First-principles data

compound, space group, case, functional, remark, result
Ga7P6As, Imm2, -2% uniaxial strain along [100], PBE, doubtful, electron band mass 0.19 m_e
Sn3GeTe4, Pm-3m, -, PET-OMat-S (machine-learned potential), -, V/N 31.5 A^3/atom
Cu3BiS3, P212121, -2.4% biaxial strain in the (100) plane, PBE, -, longest S–neighbour distance in the first coordination sphere 2.618 Å; ε⊥ (normal to the (100) plane) 2.350 %
TaNbN2, Pmm2, -, LAK, -, computed band gap 0.00 eV
SnBiSbTe4, R3m, -, LDA, -, lowest zone-center optical phonon frequency (negative if imaginary) 23.93 cm⁻¹
Hf3ZrO8, P1, -, SevenNet-l3i5 (machine-learned potential), without LO-TO splitting, highest Γ-point phonon frequency 733 cm⁻¹
scandium aluminate (ScAlO3), R32, -, PBEsol, -, "computed direct gap Eg,dir 4.522 eV"
In2GaAlO6, P-6m2, (0001) in-plane biaxial strain of +2.4%, PBE+D3(BJ), -, E_strained − E_unstrained 11.22 meV atom⁻¹; average in-plane stress (σxx + σyy)/2 (tensile > 0) 6.122 GPa
ScGa3O6, Cm, -, r2SCAN, -, V/N 10.6 A^3/atom
quartz (silica), P3_121, (0001) in-plane biaxial strain of +0.75%, PET-OMAD-S (machine-learned potential), -, E_strained − E_unstrained 0.363 meV atom⁻¹; average in-plane stress (σxx + σyy)/2 (tensile > 0) 0.607 GPa
In4GaAs2Sb3, I-4m2, -, PBEsol, -, enthalpy of formation -0.11 eV per atom
wurtzite indium antimonide, -, -, SevenNet-0 (machine-learned potential), -, lowest zone-center optical phonon frequency (negative if imaginary) 37.41 cm⁻¹
YIn2GaN4, Pmm2, -, PET-OMat-S (machine-learned potential), without LO-TO splitting, highest Γ-point phonon frequency 580 cm⁻¹
In4GaP5, Cm, -, LDA, -, shortest center-to-vertex distance in the In coordination polyhedron 2.512 Å; longest In–neighbour distance in the first coordination sphere 2.533 Å
CoSO4, Cmcm, spins alternating (001) planes, r2SCAN, -, total magnetic moment per atom 0.00 Bohr magnetons per atom
AgBi2, P2_1/m, -, PBEsol, -, V/N 27.7 A^3/atom